Computed values

formula & space group & functional & result & experimental value \\
\hline
TiTa$_2$CN$_2$ & P6$_3$mc & r2SCAN & density 11.92 g/cm³; cohesive energy 7.61 eV/atom; states at Fermi level 0.071 per eV per atom & - \\
La$_3$Pd$_4$Sb$_4$ & Immm & r2SCAN & density 8.14 g/cm³; energy above competing phases 39 meV/atom; cohesive energy 4.58 eV/atom; states at Fermi level 0.37 per eV per atom & - \\
Ga$_2$S$_3$ & R-3m & r2SCAN+rVV10 & density 4.15 g/cm³; energy above competing phases 144 meV/atom; cohesive energy 3.73 eV/atom & Ga2S3 (Cc): density 3.75 g/cm³, cohesive energy 3.92 eV per atom (heats of formation) \\
W3TeS5 & C2/m & r2SCAN+rVV10 & density 7.93 g/cm³; energy above competing phases 22 meV/atom; cohesive energy 5.53 eV/atom & - \\
Hg$_2$Al$_2$S$_5$ & C2 & r2SCAN & density 4.84 g/cm³; energy above competing phases 16 meV/atom; cohesive energy 3.35 eV/atom & - \\
MgZrO3 & R-3 & r2SCAN & density 4.68 g/cm³; energy above competing phases 70 meV/atom; cohesive energy 6.55 eV/atom & - \\
In$_2$GaAlAs$_4$ & R3m & r2SCAN+rVV10 & density 5.13 g/cm³; energy above competing phases 31 meV/atom; cohesive energy 3.45 eV/atom & - \\
Ta$_2$SiB$_3$ & Cmcm & r2SCAN & density 11.31 g/cm³; energy above competing phases 63 meV/atom; cohesive energy 7.14 eV/atom; states at Fermi level 0.30 per eV per atom & - \\
Ag$_2$CdGeTe$_3$Se & Cm & r2SCAN+rVV10 & density 5.94 g/cm³; energy above competing phases 26 meV/atom; cohesive energy 2.93 eV/atom & - \\
Na$_3$B$_3$Te$_2$O$_{12}$ & Ia-3d & r2SCAN & density 4.95 g/cm³; energy above competing phases 131 meV/atom; cohesive energy 4.80 eV/atom & - \\
Sc$_{10}$Zr$_{10}$Ru$_{15}$Ag$_9$Si & I4 & r2SCAN & density 8.21 g/cm³; energy above competing phases 44 meV/atom; cohesive energy 5.51 eV/atom; states at Fermi level 0.31 per eV per atom & - \\
Fe$_5$Rh$_4$Al & Amm2 & r2SCAN & density 9.14 g/cm³; energy above competing phases 6 meV/atom; cohesive energy 5.27 eV/atom; states at Fermi level 0.25 per eV per atom & - \\
ScHf5O11(OH) & P21/c & r2SCAN & density 9.01 g/cm³; energy above competing phases 10 meV/atom; cohesive energy 7.39 eV/atom & - \\
SrSc$_7$In$_7$HfF$_{48}$ & P1 & r2SCAN0 & density 3.70 g/cm³; energy above competing phases 27 meV/atom & - \\
Y$_5$N$_4$F$_2$ & P-3m1 & r2SCAN+rVV10 & density 5.72 g/cm³; energy above competing phases 0 meV/atom; cohesive energy 6.46 eV/atom; states at Fermi level 0.13 per eV per atom & - \\
CaHg$_2$ZnTe$_4$ & I-42m & r2SCAN+rVV10 & density 6.04 g/cm³; cohesive energy 2.49 eV/atom & - \\